transition-state theory on ωB97M-V//r2SCAN+rVV10 run on hydroxylated monoclinic HfO2(-111), with 2.3 terminal OH and 2.3 bridging OH per nm², reaction O-H* + HfCl4 → O-HfCl3* + HCl at a full inhibitor layer of butanethiol (bound by BuSH + OH* → C4H9S* + H2O; 3.8 per nm²), 1.31 nm² cell, gas at 10 Pa (remark: not checked against measurements; from a constrained structure, not a true saddle; other bonds change too; the true top may be higher; with estimated vibrations) finished: log10 of the net rate per site in s⁻¹ at 150 °C, ignoring competing reactions = -7.3, log10 of the net rate per site in s⁻¹ at 250 °C, ignoring competing reactions = -6.1, log10 of the net rate per site in s⁻¹ at 350 °C, ignoring competing reactions = -5.3